DFT results

Calculations on a Ga atom (bonded to 6 O at 1.93 to 2.16 Å) in amorphous InGaZnO4 (cooled at 270 K/ps) (defect-free, quenched sample 1) with r²SCAN with semicore states (remark: such values missed their lab check; a learned potential made the glass) yield a nuclear quadrupole coupling constant C_Q of ⁷¹Ga of 6.2 MHz.

With r2SCAN, we obtain for a Ga atom (bonded to 4 O; 3.75 Å from the defect) at an O vacancy (charge +2; the missing O was bonded to 2 In, 1 Ga and 1 Zn; nearest metals Zn at 2.5 Å, In at 2.8 Å, Ga at 2.8 Å, In at 3.3 Å and In at 3.5 Å) in a-InGaZnO (In:Ga:Zn = 3:2:1) (remark: such values missed their lab check; a learned potential made the glass; includes a lasting rearrangement of the glass) a nuclear quadrupole coupling constant C_Q of ⁷¹Ga of -15.1 MHz and an electric field gradient asymmetry parameter of 0.67.

Calculations on a Ga atom (bonded to 4 O at 1.85 to 1.90 Å) (the higher in coupling of 2 such) in am-Ga2O3 (quenched, defect-free, sample ID 2) with LAK on r²SCAN geometries (remark: such values missed their lab check; a learned potential made the glass; the sign means little, as η is near 1) yield a nuclear quadrupole coupling constant C_Q of ⁷¹Ga of 17.0 MHz.

Calculations on a Ga atom (bonded to 4 O at 1.82 to 1.90 Å) in a-InGaZnO (In:Ga:Zn = 1:3:2) (quenched, defect-free, sample ID 5) with LAK on r²SCAN geometries (remark: such values missed their lab check; a learned potential made the glass) yield a nuclear quadrupole coupling constant C_Q of ⁷¹Ga of 16.8 MHz.

Calculations on a Ga atom (bonded to 4 O; 3.81 Å from the defect) at an O vacancy (charge 0; the missing O was bonded to 3 Ga; nearest metals Ga at 1.4 Å, Ga at 1.6 Å, Ga at 2.3 Å, Zn at 3.2 Å and Ga at 3.3 Å) in a-GaZnO (Ga:Zn = 2:1) with r2SCAN (remark: such values missed their lab check; a learned potential made the glass) yield a nuclear quadrupole coupling constant C_Q of ⁷¹Ga of -12.3 MHz and an electric field gradient asymmetry parameter of 0.84.

Calculations on a Ga atom (with a share of the trapped electrons; neighbours O at 1.89, 1.97 and 2.01 Å; nearest metal Zn at 2.45 Å; 1.55 Å from the defect) at an O vacancy (charge 0; the missing O was bonded to 1 Ga and 3 Zn; nearest metals Zn at 1.5 Å, Ga at 1.6 Å, Zn at 2.2 Å, Zn at 2.6 Å and Zn at 2.8 Å) in a-InGaZnO (In:Ga:Zn = 1:1:4) with HSE06 on r²SCAN geometries (remark: such values missed their lab check; a learned potential made the glass; includes a lasting rearrangement of the glass) yield a nuclear quadrupole coupling constant C_Q of ⁷¹Ga of -34.8 MHz and an electric field gradient asymmetry parameter of 0.49.

Calculations on a Ga atom (bonded to 4 O; 3.77 Å from the defect) at an O vacancy (charge +2; the missing O was bonded to 1 Ga and 3 Zn; nearest metals Ga at 2.1 Å, Zn at 2.2 Å, Zn at 2.4 Å, Zn at 3.1 Å and Zn at 3.1 Å) in a-GaZnO (Ga:Zn = 1:2) with r2SCAN (remark: such values missed their lab check; a learned potential made the glass) yield a nuclear quadrupole coupling constant C_Q of ⁷¹Ga of 21.1 MHz and an electric field gradient asymmetry parameter of 0.44.

With LAK on r²SCAN geometries, we obtain for a Ga atom (bonded to 4 O; to 5 O without the defect; 2.14 Å from the defect) at an O vacancy (charge +2; the missing O was bonded to 3 Ga; nearest metals Ga at 2.1 Å, Ga at 2.6 Å, Ga at 2.7 Å, Ga at 3.1 Å and Ga at 3.4 Å) in a-InGaO (In:Ga = 1:5) (remark: such values missed their lab check; a learned potential made the glass; includes a lasting rearrangement of the glass) a nuclear quadrupole coupling constant C_Q of ⁷¹Ga of -21.8 MHz.

With HSE06 on r²SCAN geometries, we obtain for a Ga atom (bonded to 4 O at 1.81 to 1.86 Å) in amorphous In-Ga-Zn oxide (In:Ga:Zn = 2:2:1) (defect-free, quenched sample 1) (remark: such values missed their lab check; a learned potential made the glass; the sign means little, as η is near 1) a nuclear quadrupole coupling constant C_Q of ⁷¹Ga of -18.8 MHz.

Calculations on a Ga atom (bonded to 5 O at 1.83 to 2.19 Å) in a-InGaO (In:Ga = 1:2) (quenched, defect-free, sample ID 1) with LAK on r²SCAN geometries (remark: such values missed their lab check; a learned potential made the glass) yield a nuclear quadrupole coupling constant C_Q of ⁷¹Ga of 14.2 MHz.

With r²SCAN with semicore states, we obtain for a Ga atom (bonded to 5 O at 1.84 to 2.14 Å) in a-GaZnO (Ga:Zn = 5:1) (quenched, defect-free, sample ID 1) (remark: such values missed their lab check; a learned potential made the glass; the sign means little, as η is near 1) a nuclear quadrupole coupling constant C_Q of ⁷¹Ga of -16.2 MHz.

With HSE06 on r²SCAN geometries, we obtain for a Ga atom (bonded to 4 O at 1.82 to 1.87 Å) in amorphous In-Ga-Zn oxide (In:Ga:Zn = 2:1:2) (defect-free, quenched sample 1) (remark: such values missed their lab check; a learned potential made the glass) a nuclear quadrupole coupling constant C_Q of ⁷¹Ga of 11.5 MHz.

With HSE06 on r²SCAN geometries, we obtain for a Ga atom (bonded to 5 O; 3.06 Å from the defect) at an O vacancy holding one H (charge +1; as H on metal; the missing O was bonded to 2 In and 1 Ga; nearest metals In at 2.0 Å, In at 2.1 Å, Ga at 2.8 Å, In at 3.1 Å and Ga at 3.2 Å) in amorphous In-Ga oxide (In:Ga = 2:1) (remark: such values missed their lab check; a learned potential made the glass; includes a lasting rearrangement of the glass) a nuclear quadrupole coupling constant C_Q of ⁷¹Ga of -8.3 MHz.

With LAK on r²SCAN geometries, we obtain for a Ga atom (bonded to 4 O; 2.61 Å from the defect) at interstitial H (charge -1; as a hydroxyl; nearest metals Ga at 2.5 Å, Ga at 2.6 Å, Ga at 2.6 Å, In at 2.7 Å and Ga at 3.4 Å) in amorphous In-Ga-Zn oxide (In:Ga:Zn = 1:2:1) (remark: such values missed their lab check; a learned potential made the glass; metals trap two of the electrons, and in HSE06 such forms are almost never as stable as charge +1; includes a lasting rearrangement of the glass) a nuclear quadrupole coupling constant C_Q of ⁷¹Ga of 20.8 MHz.

With r2SCAN, we obtain for a Ga atom (bonded to 5 O at 1.84 to 2.16 Å) in amorphous In-Ga oxide (In:Ga = 3:1) (defect-free, quenched sample 4) (remark: such values missed their lab check; a learned potential made the glass) a nuclear quadrupole coupling constant C_Q of ⁷¹Ga of -21.5 MHz and an electric field gradient asymmetry parameter of 0.73.

Calculations on a Ga atom (bonded to 5 O at 1.81 to 2.11 Å) in a-InGaO (In:Ga = 1:1) (quenched, defect-free, sample ID 4) with HSE06 on r²SCAN geometries (remark: such values missed their lab check; a learned potential made the glass) yield a nuclear quadrupole coupling constant C_Q of ⁷¹Ga of -19.7 MHz.

With r2SCAN, we obtain for a Ga atom (bonded to 5 O; 3.53 Å from the defect) at interstitial H (charge +1; as a hydroxyl; nearest metals In at 2.4 Å, Ga at 2.5 Å, Ga at 2.6 Å, Ga at 2.8 Å and Ga at 3.0 Å) in a-InGaZnO (In:Ga:Zn = 1:4:1) (remark: such values missed their lab check; a learned potential made the glass) a nuclear quadrupole coupling constant C_Q of ⁷¹Ga of -15.3 MHz and an electric field gradient asymmetry parameter of 0.62.